Simulation summary

crystal  space group  system  method  remark  E$_{seg}$ per Sb atom (bulk → relaxed cleavage surface, negative values weaken cohesion) [eV]  relative change in relaxed work of separation with respect to the pure crystal [%]  relaxed work of separation W$_{sep}$ (both surfaces combined) [J/m2]
cubic Si  Fd$\bar{3}$m, No. 227  cleavage along a (100) plane doped with Sb at Si sites, antimony sheet concentration 1.69/nm², equivalent to 1 in every 4 primitive planar cells, neutral supercell, split at an interlayer distance of 1.36 Å  r²SCAN  not checked against measurements  -2.08  -19.3  2.36